Within N12, ZrTiAs2TeSe [Imm2, #44] (remark: doubtful: it includes the strain energy of another functional's geometry) is found to have an excess enthalpy over a mechanical mixture of Imm2 ZrTiAs2Te2 and Imm2 ZrTiAs2Se2 of 26.73 meV/atom.
Within AM05, neutral antisite calcium on the indium sublattice (Ca_{In}) in double perovskite Ca2OsInO6 (40-atom simulation cell) (remark: not the ground state) is found to have a total spin moment per cell of 11 Bohr magnetons and a highest spin magnetic moment among all atomic sites of 1.739 Bohr magnetons.